crystal  system  method  remark  result
amorphous In-Ga-Zn oxide (In:Ga:Zn = 2:1:2)  O atom (bonded to 2 In and 2 Zn; 3.02 Å from the defect) at an O vacancy holding one H (charge -1; as H on metal; the missing O was bonded to 1 In, 1 Ga and 1 Zn; nearest metals Ga at 1.8 Å, Zn at 2.0 Å, In at 2.5 Å, Zn at 3.0 Å and Zn at 3.3 Å)  LAK on r²SCAN geometries  such values missed their lab check; a learned potential made the glass; it may ionize in a larger cell; metals trap two of the electrons, and in HSE06 such forms are almost never as stable as charge +1; includes a lasting rearrangement of the glass  ¹⁷O QCC (C_Q) 2.63 MHz
amorphous InGaZnO4  O atom (bonded to 1 In, 2 Ga and 1 Zn; 3.95 Å from the defect) at interstitial H (charge -1; as a hydroxyl; nearest metals Ga at 2.6 Å, Zn at 2.6 Å, Zn at 2.8 Å, In at 2.9 Å and In at 3.1 Å)  r²SCAN  such values missed their lab check; a learned potential made the glass; metals trap two of the electrons, and in HSE06 such forms are almost never as stable as charge +1  ¹⁷O QCC (C_Q) -2.33 MHz; quadrupolar asymmetry 0.83
amorphous indium-zinc oxide (1:2 In:Zn)  O atom (bonded to 2 In and 2 Zn; 3.05 Å from the defect) at an O vacancy holding one H (charge +1; as H on metal; the missing O was bonded to 2 In and 2 Zn; nearest metals Zn at 1.9 Å, In at 2.1 Å, In at 2.3 Å, Zn at 2.9 Å and Zn at 3.5 Å)  r²SCAN  such values missed their lab check; a learned potential made the glass  ¹⁷O QCC (C_Q) 1.93 MHz; quadrupolar asymmetry 0.49
amorphous In-Ga-Zn oxide (In:Ga:Zn = 3:1:2)  O atom (bonded to 2 In and 1 Ga; 3.79 Å from the defect) at an O vacancy holding two H (charge 0; as two H on metals; the missing O was bonded to 2 In and 1 Ga; nearest metals Ga at 1.8 Å, In at 2.1 Å, In at 2.4 Å, Ga at 3.4 Å and Zn at 3.5 Å)  LAK on r²SCAN geometries  such values missed their lab check; a learned potential made the glass; the sign means little, as η is near 1  ¹⁷O QCC (C_Q) -4.89 MHz